Computed values

Q: What does DFT-LDA give for C4H5N3O5 in No. 2 (P = 2 GPa) (remark: doubtful)?
A: The harmonic mean of the directional hole effective masses is 3.056 m₀.

Q: What does DFT (r2SCAN) give for ordered Hf0.25Ti0.75Se2 in No. 12 (P = 1 GPa)?
A: The longest Se–neighbour distance in the first coordination sphere is 2.676 Å and the volumetric strain is -1.603 %.

Task: estimate the hybrid DFT (HSE06) result for LuCuO2 in No. 166.
Answer: electron band mass 0.66 m₀

Task: estimate the rev-vdW-DF2 result for Ge3Bi2Se3Te3 in No. 160.
Answer: mean atomic volume 28 Å^3/atom

Q: What does DFT (PBEsol) give for UPdZn in P-62m (remark: not the ground state)?
A: The mean atomic volume is 18 Å^3/atom.

Task: estimate the hybrid DFT (HSE06) result for Pb7SnS6Se2 in P2/m (+3% biaxial strain in the (100) plane).
Answer: longest Pb–neighbour distance in the first coordination sphere 3.101 Å and strain component in the direction normal to (100) -1.985 %

Task: estimate the HSEsol result for ZrCo5 in No. 191.
Answer: calculated band gap Eg 0.0 eV

Q: What does PET-OMAD-S (machine-learned potential) give for Zn4As in No. 221?
A: The lowest zone-center optical phonon frequency (negative if imaginary) is -97.34 cm^-1.